DFT results

With r2SCAN+rVV10, we obtain for the etch step (*O)3Si(OH) + HF(g) → (*O)3SiF + H2O(g) (HF replacing OH) on a-SiO₂ slab carrying 1.4 free OH per nm² of surface (at the silicon atom originally bound to oxygen at 1.62, 1.64, 1.64 and 1.66 Å, with the 1.62 Å bond being cleaved, 1.45 nm² slab model) (remark: one patch of a glass that a learned potential made; one site of one small amorphous model; the surface is metastable, as it has a lower form) a zero-point energy term in the adsorption energy of the pre-reaction complex of 0.08 eV.